Calculated properties

the second transition state in the aqueous cleavage of the Si-O bond of Si(OH)3-OGe(OH)3 (a cluster model of SiGe's oxide) by F⁻ with NH4⁺ (3 further explicit waters, etchant at 1 mol/L, its parts already together, associative path; at this point: Si-O breaks) was studied in ωB97M-V/SMD//B3LYP-D4, where its Si–O(leaving group) Wiberg bond index equals 0.21, its partial charge on the central Si from IAO population analysis equals 1.94 e and its IAO partial charge of the leaving oxygen atom equals -0.97 e.